First-principles data

At the DFT-PBEsol level, NbZnCu4 in F-43m shows a heat of formation of 0.09 eV atom⁻¹.
At the PET-OMAD-S (machine-learned potential) level, MgCd₃S₂Te₂ in Pm shows a heat of formation of -0.61 eV atom⁻¹.
At the DFT-r2SCAN level, La₃Y₃Mg₂InAl₃ in Imm2 shows a heat of formation of -0.38 eV atom⁻¹.
At the SCAN+rVV10 level, Ti₃Zn₂Ga in P4/mmm shows a heat of formation of -0.39 eV atom⁻¹.
According to DFT-r2SCAN, Sc₂SSeH₂ in P3̄m1 has a heat of formation of -1.45 eV atom⁻¹.
At the DFT-PBEsol level, Ag₂InAuSn₂ in P4̄m2 shows a heat of formation of 0.01 eV atom⁻¹.
At the BLYP level, Mg₄AuCu in I422 shows a heat of formation of -0.37 eV atom⁻¹.
According to LAK, lanthanum oxybromide in P4/nmm (remark: doubtful: it includes the strain energy of another functional's geometry) has a heat of formation of -3.45 eV atom⁻¹.